cobalt disilicide (Fm-3m), vacancy-mediated migration of Mg, on Si's site, paired with a vacancy of Si
functional: PBEsol on r²SCAN geometries
remark: the same calculation in r2SCAN missed its lab check; an upper bound
E_a for diffusion at constant c_v: 1.46 eV